First-principles data

1. SiO$_{2}$(101) surface in the α-cristobalite phase with a silanol number of 4.9 OH/nm² (single silanols), etch step (*O)SiF3 + HF(g) + MeOH(g) → *OH + CH3OH(g) + SiF4(g) (HF breaking the last Si-O back bond, with MeOH as the proton's relay; once the site has reacted with 2 HF), in-plane cell area of 1.63 nm²: r2SCAN+rVV10 (remark: the saddle may be that of another motion) zero-point energy term ΔZPE in the reaction barrier from the adsorbed state 0.02 eV, ΔE$_{ZPE}$ of the transition state vs. separated reactants 0.18 eV